First-principles data

We ran r²SCAN on a Ga atom (bonded to 4 O; 3.03 Å from the defect) at an O vacancy holding one H (charge +1; as H on metal; the missing O was bonded to 2 Ga and 1 Zn; nearest metals Ga at 1.8 Å, Ga at 2.0 Å, Zn at 2.7 Å, Zn at 2.9 Å and Zn at 3.2 Å) in amorphous InGaZnO4 (cooled at 3 K/ps) (remark: not checked against measurements; a learned potential made the glass; without the cell's charged background, about 0.2 eV higher per unit of positive charge; with the core hole its sign may differ) and found that its initial-state Ga 1s binding-energy shift (relative to its element's mean in the defect-free film) is 0.38 eV and its initial-state Ga 1s binding-energy shift (relative to the same atom without the defect) is 0.20 eV.
We ran B2GP-PLYP-D3(BJ)//ωB97X-D3(BJ) on the gas-phase dissociative electron attachment e⁻ + TiEtCl → TiEt⁻ + Cl (remark: not checked against measurements) and found that its thermochemical threshold energy at 0 K is 4.37 eV.
We ran HSE06 on P21/c HfO2 co-doped with 6.25% Ta on the cation sublattice and 3.12% N on the anion sublattice (stress-free, one quasi-random Hf30Ta2O62N2 cell) (remark: not checked against measurements) and found that its shortest edge of the pseudocubic cell is 5.117 Å, its middle edge of the pseudocubic cell is 5.163 Å and its longest edge of the pseudocubic cell is 5.301 Å.
We ran HSE06 on the hydrogen interstitial adjacent to the oxygen interstitial (H_i–O_i) in beta-silicon nitride (charge 0, spin 1/2, about C1 symmetry) (remark: this charge is never the stable one) and found that its net spin on all the H atoms is 0.02 electrons, its net spin on all the N atoms is 0.39 electrons, its net spin on all the O atoms is 0.60 electrons and its net spin on all the Si atoms is -0.01 electrons.
When the CsCl-type NiAl Σ3 (112)[1-10] symmetric tilt boundary with Mn replacing Ni (2.49 solute atoms per nm²) is calculated with LDA, the magnetic moment of the Mn solute is 2.04 μB.
We ran PBEsol on CsCl-type HfRu (r2SCAN structure) and found that its ballistic conductance per area (across the (001) plane) is 0.350 ×10¹⁵ S/m², its ballistic conductance per area (across the (110) plane) is 0.345 ×10¹⁵ S/m² and its ballistic conductance per area (across the (111) plane) is 0.341 ×10¹⁵ S/m².
When the ligand transfer F* + TiCl4 → Cl* + TiFCl3, which hands Cl to a top Sn atom (originally bonded to 6 F) on SnF4 surface with (001) orientation (1.65 nm² cell) is calculated with transition-state theory on RPBE//r2SCAN+rVV10 (remark: r2SCAN+rVV10 missed its lab check on barriers), the log10 of the rate of crossing the barrier in s⁻¹ (from the gas at 1 Torr, per free site, 150 °C) is -12.6, the log10 of the rate of crossing the barrier in s⁻¹ (from the gas at 1 Torr, per free site, 250 °C) is -10.2 and the log10 of the rate of crossing the barrier in s⁻¹ (from the gas at 1 Torr, per free site, 350 °C) is -8.4.
When one Cl2 molecule in hydrogenated amorphous silicon carbide (SiC:H) with 42% H (modelled as Si40C44H60) is calculated with rev-vdW-DF2 on r2SCAN+rVV10 geometries (remark: not checked against measurements; the glass is a bond-switching model; for the intact gas, which may also react with the glass), the solution energy at the lowest site (from the free gas, negative if bound, median over 3 cells) is -0.25 eV.
When CHNH2(ads) → CHNH(ads) + H(ads) on CoSi2(110) with mixed Co/Si termination is calculated with rev-vdW-DF2 (remark: not checked against measurements), the reaction energy (each species adsorbed separately) is -0.10 eV.
We ran rev-vdW-DF2 on a subsurface O interstitial in NiSi(111) (Ni/Si termination) (axes b < a < c, the most weakly bound atom of an adsorbed layer of 10.4 O atoms/nm² (8 per cell), with the others left on the surface, most stable site up to 2.15 Å deep) (remark: the layer reconstructs the surface, and other reconstructions may be lower; metastable, as a structure with another adatom moved lies lower) and found that its height of O above the clean surface's top atoms is -0.68 Å, its distance from O to the nearest Si is 1.62 Å, its distance from O to the nearest Ni is 1.97 Å, its distance from O to the nearest other O of the layer is 2.61 Å and its Bader charge of O is -1.38 e.
We ran DD-PBE0 on HSE06 geometries on osmium incorporated on the silicon sublattice (OsSi) in alpha-quartz silicon dioxide in P3_221 (charge +1, spin 1/2, about C2 symmetry) and found that its net spin on all the O atoms is 0.32 electrons, its net spin on all the Os atoms is 0.66 electrons and its net spin on all the Si atoms is 0.01 electrons.
When CH2CHC(ads) → CHCHC(ads) + H(ads) on TiN(100) with mixed N/Ti termination is calculated with optB88-vdW//rev-vdW-DF2 (remark: the same calculation in rev-vdW-DF2 missed its lab check), the activation barrier from the adsorbed reactant is 1.31 eV.